Computed values

monoclinic AgCo2O4 [Cm, no. 8] / r2SCAN+U / magnetic moment per atom 0.0 μB/atom
triclinic SrMn2PtTe6 [P1, no. 1] / r2SCAN meta-GGA / magnetic moment per atom 0.0 μB/atom
triclinic FrWCl7 [P-1, no. 2] / r2SCAN meta-GGA / magnetic moment per atom 0.0 μB/atom
tetragonal Rb2K4CdP2Te [P4/mmm, no. 123] / r2SCAN meta-GGA / magnetic moment per atom 0.0 μB/atom
monoclinic NaV(SO4)F2 [P2_1/c, no. 14] / r2SCAN+U (remark: the magnetic order is undecided) / magnetic moment per atom 0.2 μB/atom
trigonal IrZn2Sb [P-3m1, no. 164] / r2SCAN+rVV10 / magnetic moment per atom 0.0 μB/atom
rhombohedral Sc2Si2N4Se [R-3m, no. 166] / r2SCAN+rVV10 / magnetic moment per atom 0.0 μB/atom
trigonal Cs2Sr(TeO4)(TeO3) [P3m1, no. 156] / r2SCAN meta-GGA / magnetic moment per atom 0.0 μB/atom
trigonal BiScO2 [P-3, no. 147] / r2SCAN+rVV10 / magnetic moment per atom 0.0 μB/atom
orthorhombic Ta3CoB4 [Pmmn, no. 59] / r2SCAN meta-GGA (remark: the magnetic order is undecided) / magnetic moment per atom 0.0 μB/atom
monoclinic ScAs3Se6 [C2/c, no. 15] / r2SCAN+rVV10 / magnetic moment per atom 0.0 μB/atom
orthorhombic Cr2SiOSe4 [Pmma, no. 51] / r2SCAN+rVV10 / magnetic moment per atom 0.0 μB/atom
tetragonal BaZrO3 [I4/mcm, no. 140] / r2SCAN meta-GGA / magnetic moment per atom 0.0 μB/atom
Fe23O32 [C2/m] / r2SCAN+U / magnetic moment per atom 0.5 μB/atom
orthorhombic MgB4O7 [Iba2, no. 45] / r2SCAN+rVV10 / magnetic moment per atom 0.0 μB/atom
trigonal Nb2SeS2 [P-3m1, no. 164] / r2SCAN+rVV10 / magnetic moment per atom 0.0 μB/atom
orthorhombic Ni3VO5 [Pbcm, no. 57] / r2SCAN+U / magnetic moment per atom 0.0 μB/atom
orthorhombic Mg2Nb3W5 [Cmcm, no. 63] / r2SCAN meta-GGA / magnetic moment per atom 0.0 μB/atom
orthorhombic MnPdGe2 [Cmc2_1, no. 36] / r2SCAN meta-GGA (remark: the magnetic order is undecided) / magnetic moment per atom 0.9 μB/atom
Ti4VGa [P21/m] / r2SCAN meta-GGA / magnetic moment per atom 0.0 μB/atom
monoclinic ScV2O6 [Cm, no. 8] / HSE06 hybrid DFT (remark: the magnetic order is undecided) / magnetic moment per atom 0.1 μB/atom
orthorhombic Zr2AuIn2 [Pbam, no. 55] / r2SCAN meta-GGA / magnetic moment per atom 0.0 μB/atom
cubic Bi2Ir2O7 [Fd-3m, no. 227] / r2SCAN meta-GGA / magnetic moment per atom 0.0 μB/atom
CoTi2O4 [I41/a] / r2SCAN+U / magnetic moment per atom 0.1 μB/atom
tetragonal Mo2C [I4_1/amd, no. 141] / r2SCAN meta-GGA / magnetic moment per atom 0.0 μB/atom
PtSiSb2 [Pmn21] / r2SCAN+rVV10 / magnetic moment per atom 0.0 μB/atom
monoclinic Ag4P3 [C2/m, no. 12] / r2SCAN+rVV10 / magnetic moment per atom 0.0 μB/atom
orthorhombic ZrNbSi2 [Pmmn, no. 59] / r2SCAN meta-GGA / magnetic moment per atom 0.0 μB/atom
β-PdH / r2SCAN+rVV10 / magnetic moment per atom 0.0 μB/atom
hexagonal W3SiN6 [P6_3/mcm, no. 193] / r2SCAN meta-GGA / magnetic moment per atom 0.0 μB/atom
cubic LiMn2O4 [P2_13, no. 198] / r2SCAN+U (remark: the magnetic order is undecided) / magnetic moment per atom 0.3 μB/atom
cubic CuSi2 [Fm-3m, no. 225] / r2SCAN meta-GGA / magnetic moment per atom 0.0 μB/atom